Calculated properties

## BaPdTe (F-43m)
DFT (r2SCAN) results
remark: without LO-TO splitting
top optical phonon: 118 cm⁻¹

## K2NiF4-type Ba2ZrO4, at a pressure of 9 GPa
r2SCAN+D3(BJ) results
remark: without LO-TO splitting
top optical phonon: 598 cm⁻¹